When Hf1 S4 V1 (#164) is calculated with DFT (LDA), the DOS within ~0.4 eV of EF is 0.457 states/eV per atom, the spin polarisation near the Fermi level is 64.55 % and the highest spin moment of any atom is 0.990 Bohr magnetons.

We ran DFT (r2SCAN) on C1 Hf1 Si1 Zr1 (#6) and found that its DOS within ~0.4 eV of EF is 0.310 states/eV per atom.

We ran rev-vdW-DF2 on Mo1 Nb1 S4 (#166) (superlattice period 1 + 1) and found that its DOS within ~0.4 eV of EF is 0.480 states/eV per atom.

When Ag1 Br4 Cu2 (#111) is calculated with DFT-PBEsol, the DOS within ~0.4 eV of EF is 0.871 states/eV per atom.

When Nb2Fe (I4/mcm) is calculated with DFT (LDA), the DOS within ~0.4 eV of EF is 1.185 states/eV per atom.

We ran DFT (r2SCAN) on cadmium telluride (#194) and found that its DOS within ~0.4 eV of EF is 0.279 states/eV per atom.

We ran DFT (r2SCAN) on Al4 Pd1 Rh1 (#129) (superlattice period 2 + 2) and found that its DOS within ~0.4 eV of EF is 0.399 states/eV per atom.

We ran AM05 on La2NiCuAs2 (P-6m2) and found that its DOS within ~0.4 eV of EF is 0.653 states/eV per atom.

When Al1 Co4 Ga1 Nb2 (#129) (superlattice period 2 + 2) is calculated with DFT-PBEsol, the DOS within ~0.4 eV of EF is 0.529 states/eV per atom, the spin polarisation near the Fermi level is 9.08 %, the highest spin moment of any atom is 0.990 Bohr magnetons, the magnetocrystalline anisotropy energy E_MCA (positive favors an easy axis) is 0.001 meV per atom, the MAE density (easy axis if positive) is 0.014 MJ/m³ and the orbital magnetic moment of the most magnetic element is 0.035 Bohr magnetons.

When Ca1 N1 Rh1 Si1 (#129) is calculated with DFT (r2SCAN), the DOS within ~0.4 eV of EF is 0.161 states/eV per atom.

When Hf4 Mo1 (#12) is calculated with BEEF-vdW, the DOS within ~0.4 eV of EF is 1.021 states/eV per atom.

We ran BEEF-vdW on Zr3Cu2In (P4/mmm) and found that its DOS within ~0.4 eV of EF is 0.889 states/eV per atom.

We ran LAK on Fe2CoAl2Ga2 (Fmmm) (1 + 1 superlattice) (remark: doubtful: the average over energy may be far from the value at the Fermi level itself, and can even change the other way) and found that its DOS within ~0.4 eV of EF is 0.577 states/eV per atom.

When palladium (#229) is calculated with DFT (r2SCAN), the DOS within ~0.4 eV of EF is 1.194 states/eV per atom.

When Rh1 V2 (#12) is calculated with hybrid DFT (HSE06), the DOS within ~0.4 eV of EF is 0.622 states/eV per atom.

We ran DFT-PBEsol on O2 Pd1 Zn1 (#166) and found that its DOS within ~0.4 eV of EF is 0.623 states/eV per atom.